Compound, Symmetry, Case, Functional, Remark, Result, lab value
Ta3AlC2, P63/mmc, +1% biaxial strain in the (0001) plane, PBEsol, -, lattice constant a 3.108 Å; lattice constant c 18.99 Å; density 12.41 g/cm³; mean distance to the nearest neighbour 2.298 Å; shortest distance from Al to its first shell of neighbours 2.844 Å; longest distance from Al to its first shell of neighbours 3.108 Å, "unstrained Ta3AlC2 (MAX phase, P63/mmc): a = 3.09, c = 19.15 Å; unstrained Ta3AlC2 (P63/mmc): density 12.2 g/cm³ (theoretical density from lattice parameters)"
Au2Te2Se, -, 2D form, HSE06, -, computed band gap 0.00 eV, -
β-Sn3N4, P63/m, started as P63/m, PBEsol, -, volume 16.6 Å³ per atom, -
TiO2, P3221, "+1.6% biaxial strain in the (0001) plane, other dimensions held", PBE, -, mean distance to the nearest neighbour 1.835 Å; shortest distance from Ti to its first shell of neighbours 1.835 Å; longest distance from Ti to its first shell of neighbours 1.835 Å, -
MnSe, P63/mmc, at 16 GPa, r2SCAN, not the ground state; doubtful: it relaxed to a cell whose proportions differ from the given one's by over 8%; without LO-TO splitting, highest zone-center phonon frequency 257 cm⁻¹, -
AlGaAsP, I212121, -, PBEsol, -, computed smallest direct gap 1.414 eV, -
spinel AlV2O4, Fd-3m, -, MS2, -, density of states within about 0.4 eV of the Fermi level 0.592 states/eV per atom, -
Pd4GeSi, Pmmn, -, PBE, -, density of states within about 0.4 eV of the Fermi level 0.469 states/eV per atom, -
SnGe2SiO8, Pm, -3% uniaxial strain along [010], rigid-ion Morse (force field), -, "energy relative to the unstrained cell 10.77 meV/atom; uniaxial stress, positive in tension -12.07 GPa", -
Ti2CN, Pmmm, -, PBE, -, computed band gap 0.00 eV, -
CuAu-ordered Ga2PAs, -, -, r2SCAN, -, shear modulus (Hill average) 56.60 GPa; Young's modulus (Hill average) 138.7 GPa; elastic constant C11 177.5 GPa; elastic constant C12 27.57 GPa; elastic constant C13 55.39 GPa, -
NiPtSi, F-43m, -, LDA, -, volume 13.9 Å³ per atom, -
CoAs, P63/mmc, -, PBEsol, -, density of states within about 0.2 eV of the Fermi level 0.688 states/eV per atom, -
Sn2PbSrO6, I-42m, -, RPBE, -, hole mass (harmonic mean over directions) 1.562 m_e, -
ZnSnO3, R32, at 5 GPa, PBE, -, hole mass (harmonic mean over directions) 1.666 m_e, -
HfZrVN3, P3m1, -, PBEsol, doubtful, volume 10.6 Å³ per atom, -
ZrTi2VO8, Cm, -, r²SCAN+rVV10, doubtful: it includes the strain energy of another functional's geometry, formation energy -3.27 eV per atom, -
Ni3PtSiGe3, Pm, +1.5% shear strain between [100] and [010], PBE, -, density of states within about 0.2 eV of the Fermi level 0.353 states/eV per atom; energy relative to the unstrained cell 0.929 meV/atom; shear stress 1.403 GPa, -
Zr3Hf2O10, I4/mmm, +1.2% biaxial strain in the (001) plane, PBEsol, -, computed band gap 3.20 eV, -
SbScSe2Te, R3m, -, PBE+D3(BJ), -, density 5.729 g/cm³; mean distance to the nearest neighbour 2.791 Å; lattice constant a 3.984 Å; lattice constant c 28.62 Å; mean distance from the Sc site to its 6 nearest neighbours 2.816 Å, -
Ga2TeSe, R3m, -1% biaxial strain in the (0001) plane, SevenNet-0+D3(BJ) (machine-learned potential), -, "energy relative to the unstrained cell 1.279 meV/atom; mean in-plane stress, positive in tension -0.774 GPa", -
InScN2, R-3m, +2% biaxial strain in the (10-10) plane, MACE-MPA-0 (machine-learned potential), -, volume 12.5 Å³ per atom, -
Mo2SSe3, -, "sheet, -0.75% biaxial strain in its plane", PBE0@PBE, -, computed band gap 2.76 eV, -
Hg6Se5Te, P3m1, -, SevenNet-0 (machine-learned potential), -, shear modulus (Hill average) 7.80 GPa; Young's modulus (Hill average) 21.96 GPa; elastic constant C11 49.38 GPa; elastic constant C12 37.15 GPa; elastic constant C13 31.88 GPa; elastic constant C33 59.92 GPa, -